HISS predicts that monoclinic CsAcSeS (space group P2/m) (remark: doubtful: it includes the strain energy of another functional's geometry) has an energy of mixing from CsAcS2 and CsAcSe2 in the R-3m structure of 8.841 meV/atom.